Computed values

Compound; Space group; Case; Theory; Result
Cu1 Ge2 La1 Zn1; I-4m2; on the lattice of SrCuZnGe2; DFT (r2SCAN); "average distance from each atom to its closest neighbor 2.676 Å; mean La-site bond distance (CN = 16) 3.333 Å"
C1 Mo2 N3 Nb2; P3m1; +2.4% uniaxial strain along [0001], other dimensions held; DFT (r2SCAN); "average distance from each atom to its closest neighbor 2.192 Å; distance from nitrogen to the closest atom in its first coordination shell 2.153 Å; first-shell N bond distance (max.) 2.366 Å"
Ag4 Ca1 Mg2 Sr1; Pmm2; +2.4% biaxial strain in the (010) plane, other dimensions held; DFT (r2SCAN); "average distance from each atom to its closest neighbor 2.917 Å; distance from calcium to the closest atom in its first coordination shell 3.196 Å; first-shell Ca bond distance (max.) 3.967 Å"
Ni2CuAl3; P3m1; on the lattice of Ni2AgAl3; DFT (r2SCAN); "average distance from each atom to its closest neighbor 2.508 Å; mean Cu-site bond distance (CN = 12) 2.703 Å"